bare W(110), Cl atom (in Cl3Si; bonded to Si) of the adsorbed product of the step SiCl4 → SiCl3* + Cl*, coverage 0.88 per nm² by r²SCAN+rVV10 (remark: the product may have lower forms) => chlorine–silicon bond length 2.07 angstrom, perpendicular height above the outermost heavy atom of the adsorbate-free substrate 4.0 angstrom
non-crystalline In–Ga–Zn oxide with [In]:[Ga]:[Zn] = 1:2:1, Ga atom (bonded to 4 O; 3.13 Å from the defect) at an O vacancy holding two H (charge 0; as two H on metals; the missing O was bonded to 2 Ga and 1 Zn; nearest metals Ga at 1.7 Å, Zn at 2.6 Å, Ga at 2.6 Å, Ga at 3.1 Å and Ga at 3.1 Å) by HSE06 on r²SCAN geometries (remark: such values missed their lab check; a learned potential made the glass; includes a lasting rearrangement of the glass) => ⁷¹Ga QCC (C_Q) 8.3 MHz